Task: estimate the rev-vdW-DF2 result for the reaction Al(C2H5)(Cp)* → Al(Cp)* + C2H5* on Al/Ru-terminated RuAl(110) (remark: this method missed its lab check; an adsorbate's ring lies on the surface, and has nearly left its metal).
Answer: activation energy (Ea) relative to the adsorbed reactant state 0.49 eV

Q: What does r2SCAN meta-GGA give for H interstitial in amorphous In-Ge-O (In:Ge = 5:1) (sample #6, 155 atoms) (remark: a learned potential made the glass; the activation energy is too high, to judge by measurements on In-Ga-Zn oxides)?
A: The long-range migration barrier from the lowest-energy site, charge state +1 is 1.14 eV.

Task: estimate the RPBE//rev-vdW-DF2 result for the reaction Hf(NH2)Cp2* → Hf(NH2)(Cp)* + (Cp)* on Hf/N-terminated HfN(100) (remark: this method puts whole depositions too far uphill).
Answer: reaction energy with each species adsorbed separately -0.74 eV

Q: What does DFT (PBEsol) give for the band of the C-C stretch of CH3 bonded to C (mixed with the rock of CH3 bonded to C; the 2nd highest in wavenumber of 3 such; one mode per cell) at the reacting site after the step O-H* + Mo(NtBu)2(NMe2)2 → O-Mo(NtBu)2(NMe2)* + HNMe2 on low-cristobalite SiO2(101) (single-silanol coverage: 4.9 nm⁻²) (lateral cell size 1.6 nm²) (remark: such values missed their lab check in r2SCAN+rVV10; the product may have lower forms)?
A: The harmonic vibrational frequency is 894 cm-1.

Q: What does rev-vdW-DF2 give for the band of the bend of OH bonded to Ga and In (mixed with the bend of OH bonded to two Zn; the 3rd highest in wavenumber of 4 such; one mode per cell) at the reacting site before the step O-H* + MoO2Cl2 → O-MoO2Cl* + HCl on amorphous InGaZnO4 with 6.9 OH per nm² (1.2 nm² cell) (remark: such values missed their lab check in r2SCAN+rVV10; one small patch, and a learned potential made the glass)?
A: The harmonic vibrational frequency is 797 cm-1.

Task: estimate the r2SCAN+rVV10 result for the reaction Ga(CH3)3(g) → Ga(CH3)2* + CH3* (dissociative adsorption; Ga(CH3)2 goes to the Sb atom and CH3 to the In atom) at two bonded surface atoms (bare In and bare Sb) on clean InSb(110) (1.80 nm² cell).
Answer: Ga-Sb internuclear distance across the new bond in the optimized product structure 2.61 angstrom and C-In internuclear distance across the new bond in the optimized product structure 2.18 angstrom

Q: What does r2SCAN on HSE06 geometries give for the Cl_O-Nb_Zr complex in monoclinic zirconia (P21/c) (charge -1, spin 1/2, on the O site with 3 Zr at a mean 2.09 Å, about C1 symmetry, nucleus: Zr with 7 O at 2.11 to 2.31 Å, 3.02 Å from the atom with the most spin) (remark: hardly checked against measurements for such a metal; the isotropic part is numerically unsure by about 3 MHz; the isotropic part lacks core polarization; in a test radical the isotropic part was over 25% off the all-electron value)?
A: The ⁹¹Zr isotropic hyperfine coupling constant is -4.36 MHz.

Task: estimate the B3LYP-D4/C-PCM result for INT1 for the aqueous OH⁻ cleavage of Si-Si in Si(SiH3)(OH)2-SiH3 (cluster model of silicon) (1 further explicit water, etchant at 1 mol/L, associative path; at this point: adduct).
Answer: length of the Si–Si bond to the leaving group 2.382 angstrom

Q: What does PBE0-D3(BJ)/SMD//B3LYP-D4 give for OH⁻-induced Ge–Ge cleavage of GeH2(GeH3)-GeH3 in water (cluster model for Ge) (microsolvated by 6 additional H2O, c(etchant) = 1 mol/L, direct path without an adduct) (remark: this method missed its lab check; no saddle was found, so a constrained structure stands in for it)?
A: The Gibbs free energy of the first transition state (Ge-O bond formation and Ge-Ge bond cleavage) relative to the separated reactants at 25 °C is 98.7 kJ/mol.

Q: What does r2SCAN+rVV10 give for a regular Hf-O bond near the Hf0.5Zr0.5O2(100) (orthorhombic)/SiO2 (amorphous) interface (0.2 Å into the orthorhombic Hf0.5Zr0.5O2 from interface 1, total charge 0, reaction: among the atoms of Hf-O + HF, a step that breaks Zr-O, Hf-O, Hf-O, Hf-O, Si-O and F-H and forms Zr-O, Hf-O, Hf-O, Si-F and O-H) (remark: one path at one site in one model; a more direct path may be much lower; an end point may not be fully relaxed; not checked against measurements)?
A: The saddle-point energy relative to the neutral site and HF at infinite separation is 0.88 eV.

Task: estimate the r2SCAN meta-GGA result for an O vacancy near the interface of SiO2 on Si0.5Ge0.5(001) strained to Si (5.7 Å into the amorphous SiO2 from interface 1, total charge 0, reaction: Si-Si + a free H atom → Si• + H-Si, or a bridge of H) (remark: one path at one site in one model; the start is hardly a minimum; only H's modes are counted; not checked against measurements).
Answer: ΔE_ZPE‡ (forward, H) 0.002 eV, ΔZPE of the forward barrier for D 0.002 eV, ZPVE correction to the reverse reaction barrier with H -0.201 eV, ΔE_ZPE,rev (D) -0.142 eV, zero-point energy of the products minus that of the reactants, with hydrogen 0.203 eV and difference in zero-point energy between products and reactants, with deuterium 0.144 eV

Q: What does optB88-vdW on rev-vdW-DF2 geometries give for an ordered monolayer of the thiol C11H24OS (R-SH → RS* + ½ H2, R = 11-hydroxyundecyl) on adsorbate-free Ni(111) surface (molecules packed at 5.5 per nm², 2 to a cell) (remark: not checked against measurements; uncertain by about 0.2 μB)?
A: The coating-induced spin moment change of the ferromagnetic slab is -0.3 μB per molecule.

Task: estimate the ωB97M-V/SMD//B3LYP-D4 result for the fourth intermediate in the aqueous cleavage of the Si-N bond of Si(NH2)3-NHSiH3 (a cluster model of silicon nitride) by HF with H3PO4 (3 further explicit waters, etchant at 1 mol/L, its parts already together, associative path; at this point: adduct).
Answer: bond order (Wiberg) of the Si–N linkage to the departing fragment 0.48 and net atomic charge of the leaving N from IAO population analysis -0.94 e

Task: estimate the HSE06 on r2SCAN geometries result for an O atom (bonded to 3 In; 2.93 Å from the defect) at an O vacancy with one H 2.6 Å away (charge -1; as H on metal; the missing O was bonded to 3 In; the metals nearest to the vacant site are In at 1.7 Å, In at 1.8 Å, In at 2.3 Å, In at 3.1 Å and Ga at 3.4 Å) in amorphous In-Ga-Zn-O (In:Ga:Zn = 2:1:1) (remark: such values missed their lab check; a learned potential made the glass; it may ionize in a larger cell; metals trap two of the electrons, and in HSE06 such forms are almost never as stable as charge +1).
Answer: electric quadrupole coupling constant C_Q of the O-17 nucleus 4.35 MHz

Q: What does RPBE//rev-vdW-DF2 give for the reaction TiCl* → Ti* + Cl* on Al-terminated Al3Ti(110) precovered with 5.7 Al(CH3) per nm² (simulation cell of 1.4 nm² in the surface plane) (remark: this method puts whole depositions too far uphill; the layer rearranges into a lower form than its reference; an adsorbed state may be short-lived; the layer has a lower arrangement that the search missed; the search may have missed a lower arrangement of the layer)?
A: The reaction energy with each species adsorbed separately is 0.25 eV.

Task: estimate the r2SCAN ΔSCF on r2SCAN+rVV10 geometries result for an O atom (in a molecule with no bond to the surface; bonded to C; accepting an H bond from O) of intact adsorbed CF3COOH on Si(100)-(2×1) with one OH and one H coadsorbed on each dimer in a non-alternating arrangement along the row (coverage 0.85 × 10¹⁴ cm⁻²) (remark: not checked against measurements; the surface is metastable, as it has a lower form; at best metastable, as a reacted form is lower; less sure, as electrons probably drifted into a level that the hole pulls down).
Answer: chemical shift ΔEb of the oxygen 1s binding energy relative to oxygen bonded to carbon in CF3COOH vapour -2.05 eV and final-state contribution to the O 1s core-level shift relative to O bonded to C in gas-phase CF3COOH -1.74 eV

Task: estimate the HSE06 hybrid DFT result for Pt on Mo's site in 2H-MoSe2 (P63/mmc).
Answer: nearest-neighbour distance dNN of Pt (neighbour: Se), charge -2 2.41 angstrom and displacement of Pt from the lattice site in charge state -2 0.70 angstrom

Q: What does HSE06 ΔSCF on r2SCAN geometries give for the F_O-S_O complex in monoclinic hafnium oxide (P21/c) (charge -1, on the O site with 3 Hf at 2.04 to 2.14 Å, atom: F with 3 Hf at 2.12 to 2.36 Å, 5 O at 2.47 to 2.68 Å and 1 S at 2.65 Å, part of the defect) (remark: such values missed their lab check, which had only other elements)?
A: The F 1s BE shift referenced to the fluorine-on-oxygen defect with charge +1 is -1.32 eV.

Q: What does rev-vdW-DF2 on r2SCAN+rVV10 geometries give for the reaction As-Se + HF → As-F + H-Se of one molecule with one As-Se bond in amorphous As2Se3 network (for one representative 2.4 Å As–Se bond, attacked As coordinated by 3 Se, leaving Se by 2 As, As–Se–As angle 100°) (remark: not checked against measurements; a learned potential made the glass)?
A: The energy of the pre-reaction complex relative to the gas-phase molecule and the bare glass is -0.34 eV.

Q: What does HSE06 at r2SCAN's lattice give for the Hf_Ge-P_Ge complex in α-quartz germanium dioxide (P3121) (charge +1, C1 symmetry, local vibrational mode: the highest of 9, mainly a stretch of O-P) (remark: its lab check passed, but had no case like this)?
A: The harmonic frequency is 1147 cm-1.

Q: What does RPBE//rev-vdW-DF2 give for the reaction MoCp(CO)2(NO)* + O* → Mo(cyclo[CCHCHCHCH])(CO)2(NO)* + OH* on Mo(110) precovered with 4.6 O per nm² (1.75 nm² cell) (remark: the barrier may be too high, as the path starts above the reactants' lowest state; the clean surface's cell may differ in width)?
A: The ΔΔE_TS (covered − clean, each vs. gas phase) is 0.79 eV.

Q: What does harmonic transition-state theory on rev-vdW-DF2 give for the reaction Al(N(CH3)2)3* → Al(N(CH3)2)2* + N(CH3)2* on Al-terminated D023-ZrAl3(110) (remark: this method missed its lab check on barriers)?
A: The log10 of the forward rate constant in s⁻¹ at 200 °C is 6.3, the log10 of the forward rate constant in s⁻¹ at 300 °C is 7.3, the log10 of the forward rate constant in s⁻¹ at 400 °C is 8.1, the log10 of the reverse rate constant in s⁻¹ at 300 °C, per site at unit coverages is 0.7 and the log10 of the reactive sticking probability at 300 °C is 0.0.

Task: estimate the rev-vdW-DF2//r2SCAN+rVV10 result for the etch step *OH + *OH → *O + H2O(g) (H2O forming from OH and a neighbouring OH; once the site has reacted with 2 HCl) on h-La2O3(0001), bare (periodic slab with a lateral area of 1.20 nm²) (remark: not checked against measurements; other bonds change too).
Answer: desorption energy E_des of the volatile product 0.66 eV

Task: estimate the r2SCAN+rVV10 on rev-vdW-DF2 geometries result for an ordered monolayer of the phosphonic acid C11H26NO3P (R-PO(OH)2 → RPO3H* + ½ H2, R = 11-aminoundecyl) on unfunctionalized TiN(100) (molecules packed at 3.74 per nm², 1 to a cell) (remark: this kind of calculation missed its lab check; such changes were mostly too negative).
Answer: work-function modification Δϕ due to the coating -0.06 eV

Task: estimate the ωB97M-V/SMD//B3LYP-D4 result for the HCl-assisted H2O2 oxidation of the Si-Si bond of the Si model cluster SiH(OH)2-SiH3 in aqueous solution (stepwise oxidation by 1 molar preassociated etchant with 3 added explicit waters) (remark: this method missed its lab check).
Answer: free energy of the pre-reaction complex with respect to the isolated reactants at 25 °C 10.3 kJ/mol, ΔG‡(TS1) relative to separated reactants (Si–O formation + 2 H transfers, 25 °C) 54.9 kJ/mol, ΔG(separated reactants → intermediate adduct) at 25 °C 38.6 kJ/mol, G(TS2) − G(separated reactants) for Si–O bond making, Si–Si and O–O bond breaking and H transfer at 25 °C 93.3 kJ/mol and ΔG(separated reactants → product complex) at 25 °C -546.1 kJ/mol

Task: estimate the rev-vdW-DF2 result for CpZr(NMe2)3 adsorbed on clean Ta(110) (molecularly adsorbed at 0.81 per nm²) (remark: partly dissociated, with a bond stretched by over 18%; at best metastable, as a reacted form is lower in r2SCAN+rVV10).
Answer: shortest adsorbate–surface Zr–Ta distance 3.01 angstrom

Q: What does r2SCAN meta-GGA give for a Ga atom (bonded to 4 O; 3.02 Å from the defect) at interstitial H (charge -1; as a hydroxyl; nearest metals Zn at 2.5 Å, Zn at 2.5 Å, Zn at 2.8 Å, Zn at 2.9 Å and Ga at 3.0 Å) in non-crystalline Ga-Zn oxide of metal composition Ga:Zn = 1:5 (remark: such values missed their lab check; a learned potential made the glass; metals trap two of the electrons, and in HSE06 such forms are almost never as stable as charge +1; includes a lasting rearrangement of the glass)?
A: The NQCC C_Q for Ga-71 is 17.7 MHz and the EFG tensor asymmetry is 0.38.

Q: What does r2SCAN+rVV10 on r2SCAN geometries give for amorphous ZrSiO4 with one added Co atom (charge state 0, averaged over the lowest-energy site in each cell) (remark: not checked against measurements; a learned potential made the glass; charge or spin leaves the guest in some cells)?
A: The solution energy relative to bulk Co is 1.97 eV and the formation energy with μ_Co set to the energy of an isolated Co atom is -2.92 eV.

Task: estimate the r2SCAN-D4//ωB97X-D3(BJ) result for the gas-phase protolysis SiH(CH3)3 + CH3C(O)OH → SiH(CH3)2(OC(CH3)(O)) + CH4.
Answer: ΔH of reaction at 298 K -103.5 kJ/mol

Q: What does r2SCAN-D4/SMD//B3LYP-D4 give for In–O bond cleavage in InCl2(H2O)-OIn(OH)2(H2O) (a cluster model of In2O3) by HF2⁻ in aqueous solution (3 additional explicit waters, etchant concentration 1 mol/L, via initial coordination of the entering group to the metal) (remark: this method missed its lab check; includes the metal's uptake of water; the metal may hold too few waters; forms with a further bridge, which can be much lower, were left out)?
A: The free energy of the pre-reaction complex with respect to the isolated reactants at 25 °C is -69.7 kJ/mol, the ΔG_TS1 relative to the sum of the isolated reactants (In–F bond making, T = 25 °C) is -57.2 kJ/mol, the relative free energy ΔG of IM1 at 25 °C (bond still intact, new ligand other than water at the metal centre, separated reactants taken as zero) is -86.4 kJ/mol, the ΔG‡(TS2) with respect to the separated reactants for In–F bond formation at 25 °C is -57.4 kJ/mol, the second-intermediate free energy referenced to the free reactants (bond not yet broken, entering group other than water bonded to the metal, 25 °C) is -94.9 kJ/mol and the ΔG(separated reactants → TS3) at 25 °C with 2 H transfers in TS3 is -66.3 kJ/mol.

Task: estimate the RPBE on rescaled r2SCAN geometries result for an isolated [100] wire in vacuum, 0.43 nm in diameter, of tantalum nitride (Fm-3m) (6-atom Ta3N3 repeat unit, axial transport at 300 K) (remark: not checked against measurements).
Answer: ballistic Landauer conductance at μ − EF = -0.2 eV 2.94 G₀, ballistic Landauer conductance at μ − EF = -0.1 eV 2.96 G₀, ballistic Landauer conductance at μ − EF = +0.1 eV 2.01 G₀ and ballistic Landauer conductance at μ − EF = +0.2 eV 2.00 G₀

Task: estimate the optB86b-vdW on r2SCAN geometries result for interstitial Ge in TiSi2 (Cmcm) (remark: not checked against measurements; it pushes an atom of Si off its site).
Answer: solution energy of Ge relative to bulk Ge 4.59 eV